Formula  Symmetry  Case  Theory  Longest distance from B to its first shell of neighbours [Å]  Strain normal to the (010) plane [%]
beta-MoB  Cmcm  (010) in-plane biaxial strain of +1%  r2SCAN meta-GGA  1.859  -0.767